crystal  symmetry  theory  Fermi-level density of states [per eV per atom]
FeGaGe  Fddd  r2SCAN  0.47
Hf3Ni2Cu4  P-62m  r2SCAN  0.50
Mg2ZrZn3  P4/mmm  r2SCAN  0.35
NbCoNi4  F-43m  r2SCAN  0.42
Hf3MnRu2  P4/mmm  r2SCAN  0.36
LaPd2Al9  I41/amd  r2SCAN  0.37
Sc6CS2  P21/c  r2SCAN  0.78
Ca2Mg3Ga  R-3m  r2SCAN  0.61